Calculated properties

[TASK] tetragonal Bi2VAsO8 (I-4), in the Y2VAsO8 lattice: median optical transition energy = 7.556 eV
[r²SCAN] cubic NaYbF3 (Pm-3m) (remark: 4f levels left out): median optical transition energy = 15.08 eV
[HSE06] KNiO6I (P312) (remark: doubtful: two programs disagree under PBEsol): median optical transition energy = 6.438 eV
[r2SCAN+D3(BJ)] cubic GeF4 (germanium tetrafluoride) (I-43m): median optical transition energy = 14.09 eV
[TASK] Ca2TiGeO6 (I4/m): median optical transition energy = 9.053 eV
[GGA-PBEsol] tetragonal Ba2SH2 (I4/mmm), in the Ra2SH2 lattice: median optical transition energy = 5.396 eV
[r²SCAN] InGa6P4Sb3 (Cm), +1.5% uniaxial strain along [010], other dimensions held: median optical transition energy = 3.741 eV, elastic strain energy = 1.941 meV atom⁻¹, uniaxial stress (tension positive) = 1.815 GPa
[GGA-PBEsol] tetragonal Zr2Pd2InP (I-42d), +2.25% biaxial strain parallel to (100), zero out-of-plane strain: median optical transition energy = 2.293 eV, elastic strain energy = 17.35 meV atom⁻¹, avg. in-plane stress (+ = tension) = 6.088 GPa
[TM] trigonal SbSBr (antimony sulfobromide) (P3m1): median optical transition energy = 3.977 eV
[GGA-PBEsol] trigonal KMgBiCl6 (P312), under an applied pressure of 3 GPa: median optical transition energy = 7.923 eV
[LDA] Rb2KCu3Sb2 (R-3m): median optical transition energy = 2.877 eV
[r²SCAN] chalcopyrite-type CuPN2, uniaxial strain ∥ [001]: -2.4%: median optical transition energy = 8.501 eV, elastic strain energy = 3.740 meV atom⁻¹, uniaxial stress (tension positive) = -4.996 GPa
[SCAN+rVV10] post-perovskite magnesium metasilicate, -2% biaxial strain parallel to (001): median optical transition energy = 14.83 eV
[r²SCAN] orthorhombic AgSbS2 (silver antimony sulfide) (Pnma), under an applied pressure of 3 GPa: median optical transition energy = 3.828 eV
[GGA-PBEsol] cubic LAO (Pm-3m): median optical transition energy = 8.644 eV
[r2SCAN+D3(BJ)] rhombohedral GeCl3 (R-3), under an applied pressure of 4 GPa: median optical transition energy = 9.073 eV